DFT results

C15 ZrMo2, crystal structure from r2SCAN
functional: r²SCAN
ρ₀λ product (constant mean free path approximation): 12.0 ×10⁻¹⁶ Ω m²

antiperovskite Y3SnC, crystal structure from r2SCAN
functional: PBEsol
ρ₀λ product (constant mean free path approximation): 23.1 ×10⁻¹⁶ Ω m²

In1 Na2 (C2221), r2SCAN-relaxed structure, a < c < b
functional: r2SCAN+SOC
remark: its Fermi surface is small, so slight doping could change this greatly
product of bulk resistivity and electron mean free path for current along a, with constant mean free path: 289 ×10⁻¹⁶ Ω m²
product of bulk resistivity and electron mean free path for current along b, with constant mean free path: 382 ×10⁻¹⁶ Ω m²
ρ₀λ product along c (constant mean free path approximation): 269 ×10⁻¹⁶ Ω m²
resistivity scaling figure of merit ρλ (constant-λ approximation, from orientation-averaged σ): 306 ×10⁻¹⁶ Ω m²

Ni1 Sn1 Y1 (Pnma), r2SCAN-relaxed structure, b < a < c
functional: LAK
product of bulk resistivity and electron mean free path for current along a, with constant mean free path: 21.9 ×10⁻¹⁶ Ω m²
product of bulk resistivity and electron mean free path for current along b, with constant mean free path: 11.9 ×10⁻¹⁶ Ω m²
ρ₀λ product along c (constant mean free path approximation): 24.8 ×10⁻¹⁶ Ω m²
resistivity scaling figure of merit ρλ (constant-λ approximation, from orientation-averaged σ): 17.7 ×10⁻¹⁶ Ω m²

Ga12 Lu4 Ni1 (Im-3m), crystal structure from r2SCAN
functional: HSE06
ρ₀λ product (constant mean free path approximation): 32.8 ×10⁻¹⁶ Ω m²

Nb1 Os1 Te4 (Pmn21), relaxed using the r2SCAN functional, a the shortest axis and c the longest
functional: HSE06
remark: without dispersion, so weakly bound layers or chains may lie too far apart
product of bulk resistivity and electron mean free path for current along a, with constant mean free path: 26.9 ×10⁻¹⁶ Ω m²
product of bulk resistivity and electron mean free path for current along b, with constant mean free path: 103 ×10⁻¹⁶ Ω m²
ρ₀λ product along c (constant mean free path approximation): 204 ×10⁻¹⁶ Ω m²
resistivity scaling figure of merit ρλ (constant-λ approximation, from orientation-averaged σ): 58.0 ×10⁻¹⁶ Ω m²

Se3 Ta2 (P21/m), r2SCAN-relaxed structure, b < a < c
functional: HSE06
resistivity scaling figure of merit ρλ (constant-λ approximation, from orientation-averaged σ): 42.2 ×10⁻¹⁶ Ω m²

Ca1 P2 Pd2 (I4/mmm), crystal structure from r2SCAN
functional: LAK
product of bulk resistivity and electron mean free path for current along a, with constant mean free path: 16.2 ×10⁻¹⁶ Ω m²
ρ₀λ product along c (constant mean free path approximation): 9.72 ×10⁻¹⁶ Ω m²
resistivity scaling figure of merit ρλ (constant-λ approximation, from orientation-averaged σ): 13.3 ×10⁻¹⁶ Ω m²

Al1 Li2 Rh1 (F-43m), crystal structure from r2SCAN
functional: PBEsol
ρ₀λ product (constant mean free path approximation): 9.59 ×10⁻¹⁶ Ω m²

Ti3B4 (Immm), r2SCAN structure, axes a < b < c
functional: HSE06
product of bulk resistivity and electron mean free path for current along a, with constant mean free path: 8.79 ×10⁻¹⁶ Ω m²
product of bulk resistivity and electron mean free path for current along b, with constant mean free path: 20.6 ×10⁻¹⁶ Ω m²
ρ₀λ product along c (constant mean free path approximation): 24.6 ×10⁻¹⁶ Ω m²
resistivity scaling figure of merit ρλ (constant-λ approximation, from orientation-averaged σ): 14.8 ×10⁻¹⁶ Ω m²

CuAu-type LiBi
functional: HSE06
remark: not checked against measurements
product of bulk resistivity and electron mean free path for current along a, with constant mean free path: 8.54 ×10⁻¹⁶ Ω m²
ρ₀λ product along c (constant mean free path approximation): 16.9 ×10⁻¹⁶ Ω m²
product of bulk resistivity and electron mean free path, averaged over current directions, with constant mean free path: 10.2 ×10⁻¹⁶ Ω m²

B4 V3 (Immm)
functional: r2SCAN+SOC
remark: not checked against measurements
product of bulk resistivity and electron mean free path for current along a, with constant mean free path: 8.05 ×10⁻¹⁶ Ω m²
product of bulk resistivity and electron mean free path for current along b, with constant mean free path: 10.0 ×10⁻¹⁶ Ω m²
ρ₀λ product along c (constant mean free path approximation): 10.5 ×10⁻¹⁶ Ω m²
product of bulk resistivity and electron mean free path, averaged over current directions, with constant mean free path: 9.40 ×10⁻¹⁶ Ω m²

Rh3In2S2 shandite, crystal structure from r2SCAN
functional: r²SCAN
product of bulk resistivity and electron mean free path for current along a, with constant mean free path: 20.5 ×10⁻¹⁶ Ω m²
ρ₀λ product along c (constant mean free path approximation): 20.1 ×10⁻¹⁶ Ω m²
resistivity scaling figure of merit ρλ (constant-λ approximation, from orientation-averaged σ): 20.4 ×10⁻¹⁶ Ω m²

Li2 Mg1 Tl1 (Fm-3m), crystal structure from r2SCAN
functional: r2SCAN+SOC
ρ₀λ product (constant mean free path approximation): 12.4 ×10⁻¹⁶ Ω m²

Hg1 Na2 Pb1 (Cmcm), DFT structure at the r2SCAN level, a axis longest and c shortest
functional: r²SCAN
product of bulk resistivity and electron mean free path for current along a, with constant mean free path: 176 ×10⁻¹⁶ Ω m²
product of bulk resistivity and electron mean free path for current along b, with constant mean free path: 43.6 ×10⁻¹⁶ Ω m²
ρ₀λ product along c (constant mean free path approximation): 40.7 ×10⁻¹⁶ Ω m²
resistivity scaling figure of merit ρλ (constant-λ approximation, from orientation-averaged σ): 56.4 ×10⁻¹⁶ Ω m²

Cu2 Sc1 (I4/mmm)
functional: LAK
remark: not checked against measurements
product of bulk resistivity and electron mean free path for current along a, with constant mean free path: 13.4 ×10⁻¹⁶ Ω m²
ρ₀λ product along c (constant mean free path approximation): 16.5 ×10⁻¹⁶ Ω m²
product of bulk resistivity and electron mean free path, averaged over current directions, with constant mean free path: 14.3 ×10⁻¹⁶ Ω m²

B19 WIr
functional: TASK
remark: not checked against measurements
product of bulk resistivity and electron mean free path for current along a, with constant mean free path: 6.88 ×10⁻¹⁶ Ω m²
product of bulk resistivity and electron mean free path for current along b, with constant mean free path: 6.83 ×10⁻¹⁶ Ω m²
ρ₀λ product along c (constant mean free path approximation): 9.16 ×10⁻¹⁶ Ω m²
product of bulk resistivity and electron mean free path, averaged over current directions, with constant mean free path: 7.48 ×10⁻¹⁶ Ω m²

skutterudite LaOs4P12, crystal structure from r2SCAN
functional: LAK
ρ₀λ product (constant mean free path approximation): 42.9 ×10⁻¹⁶ Ω m²

As1 La1 Ni1 O1 (P4/nmm), crystal structure from r2SCAN
functional: HSE06
product of bulk resistivity and electron mean free path for current along a, with constant mean free path: 12.2 ×10⁻¹⁶ Ω m²
ρ₀λ product along c (constant mean free path approximation): 1570 ×10⁻¹⁶ Ω m²
resistivity scaling figure of merit ρλ (constant-λ approximation, from orientation-averaged σ): 18.3 ×10⁻¹⁶ Ω m²

Ca1 Ge2 Rh2 (I4/mmm)
functional: r2SCAN+SOC
remark: not checked against measurements
product of bulk resistivity and electron mean free path for current along a, with constant mean free path: 21.6 ×10⁻¹⁶ Ω m²
ρ₀λ product along c (constant mean free path approximation): 14.4 ×10⁻¹⁶ Ω m²
product of bulk resistivity and electron mean free path, averaged over current directions, with constant mean free path: 18.5 ×10⁻¹⁶ Ω m²

ThCr2Si2-type BaRh2As2 (I4/mmm), crystal structure from r2SCAN
functional: PBEsol
product of bulk resistivity and electron mean free path for current along a, with constant mean free path: 13.8 ×10⁻¹⁶ Ω m²
ρ₀λ product along c (constant mean free path approximation): 15.8 ×10⁻¹⁶ Ω m²
resistivity scaling figure of merit ρλ (constant-λ approximation, from orientation-averaged σ): 14.4 ×10⁻¹⁶ Ω m²

Au1 Ga1 Mg1 (P-62m), crystal structure from r2SCAN
functional: LAK
product of bulk resistivity and electron mean free path for current along a, with constant mean free path: 15.5 ×10⁻¹⁶ Ω m²
ρ₀λ product along c (constant mean free path approximation): 11.9 ×10⁻¹⁶ Ω m²
resistivity scaling figure of merit ρλ (constant-λ approximation, from orientation-averaged σ): 14.1 ×10⁻¹⁶ Ω m²

LaPd2Sb2 (P4/nmm), r2SCAN structure
functional: PBEsol
product of bulk resistivity and electron mean free path for current along a, with constant mean free path: 18.5 ×10⁻¹⁶ Ω m²
ρ₀λ product along c (constant mean free path approximation): 33.2 ×10⁻¹⁶ Ω m²
resistivity scaling figure of merit ρλ (constant-λ approximation, from orientation-averaged σ): 21.7 ×10⁻¹⁶ Ω m²

L11 PtCu
functional: PBEsol
remark: not checked against measurements
product of bulk resistivity and electron mean free path for current along a, with constant mean free path: 6.71 ×10⁻¹⁶ Ω m²
ρ₀λ product along c (constant mean free path approximation): 14.5 ×10⁻¹⁶ Ω m²
product of bulk resistivity and electron mean free path, averaged over current directions, with constant mean free path: 8.17 ×10⁻¹⁶ Ω m²